Computed values

monoclinic HfO2 [P21/c], interstitial Cr, with the pure elements as reservoirs by HSE06 (remark: a lower state may be missing; a hybrid suits this metal reservoir poorly; not checked against measurements) => E_f(q = 0, EF = E_VBM) 4.46 eV, E_f(q = -1, EF = E_VBM) 9.81 eV
MgAl2O4 spinel [No. 227], N in an interstitial position (N_i), dopant-favourable growth limit, μ_N − μ_N(elemental) = -1.03 eV by r²SCAN with HSE06 band edges (remark: a lower state may be missing; an unsure finite-size correction; not checked against measurements) => E_f(q = +3, EF = E_VBM) 1.46 eV, E_f(q = -3, EF = E_VBM) 22.58 eV
GeSi3 [No. 115], Mo dopant on a Si site (Mo_Si), at the 1c lattice site of an ordered alloy, with 4 silicon neighbours averaging 2.36 Å from the site, grown to favour this defect most, with molybdenum at a chemical potential of -1.41 eV and silicon at 0 eV, taking the pure elements as zero by r²SCAN with HSE06 band edges (remark: not checked against measurements) => E_f(q = +2, EF = E_VBM) 5.02 eV, E_f(q = +1, EF = E_VBM) 4.67 eV, E_f(q = 0, EF = E_VBM) 4.17 eV, E_f(q = -1, EF = E_VBM) 5.02 eV, midgap formation energy 4.17 eV
ZnTe, Ge dopant on a Zn site (Ge_Zn), dopant-favourable growth limit, (Δμ_Ge, Δμ_Zn) = (0, -0.93) eV with respect to the elements by r²SCAN+rVV10 with HSE06 band edges (remark: not checked against measurements) => E_f(q = +2, EF = E_VBM) -0.08 eV, E_f(q = +1, EF = E_VBM) 0.33 eV, E_f(q = 0, EF = E_VBM) 1.19 eV, E_f(q = -1, EF = E_VBM) 3.53 eV, E_f(q = -2, EF = E_VBM) 5.70 eV, midgap formation energy 1.19 eV
Dy2O3 [Ia-3], interstitial As, in the growth that favours it most, with chemical potentials relative to the elements of 0 eV for As by r²SCAN with HSE06 band edges (remark: a lower state may be missing; an unsure finite-size correction; the guest's 4f shell is frozen; not checked against measurements) => E_f(q = +5, EF = E_VBM) -5.62 eV, E_f(q = +4, EF = E_VBM) -4.37 eV, E_f(q = +3, EF = E_VBM) -4.01 eV, midgap formation energy 4.17 eV
tungstenite (WS2) [No. 194], Pb dopant on a W site (Pb_W), dopant-favourable growth limit, (Δμ_Pb, Δμ_W) = (-1.34, -2.74) eV with respect to the elements by r²SCAN+rVV10 with HSE06 band edges (remark: not checked against measurements) => E_f(q = -1, EF = E_VBM) 5.91 eV, E_f(q = -2, EF = E_VBM) 6.96 eV, E_f(q = -3, EF = E_VBM) 8.85 eV, midgap formation energy 5.12 eV
Ge, Au in an interstitial position (Au_i), chemical potentials referenced to the elemental phases by HSE06 (remark: an unsure finite-size correction; a lower state may be missing; the guest may have taken a host atom's site; not checked against measurements) => E_f(q = -1, EF = E_VBM) 3.61 eV
InAs, Zr dopant on an In site (Zr_In), dopant-favourable growth limit, (Δμ_Zr, Δμ_In) = (-2.44, -0.45) eV with respect to the elements by r²SCAN+rVV10 with HSE06 band edges + a hydrogenic model with r²SCAN's band mass (remark: not checked against measurements) => E_f(q = 0, EF = E_VBM) 1.59 eV